First-principles data

| Compound | System | Functional | Remark | ⁶⁷Zn quadrupolar coupling constant C_Q [MHz] |
|---|---|---|---|---|
| amorphous Ga-Zn mixed oxide with a molar Ga-to-Zn ratio of 2:1 | Zn atom (bonded to 3 O and 1 H; to 4 O without the defect; 1.67 Å from the defect) at interstitial H (charge -1; as H on metal; nearest metals Zn at 1.6 Å, Zn at 1.7 Å, Zn at 2.8 Å, Ga at 3.0 Å and Zn at 3.1 Å) | LAK on r2SCAN geometries | such values missed their lab check; a learned potential made the glass; usually not the lowest form at this charge; the sign means little, as η is near 1 | -19.3 |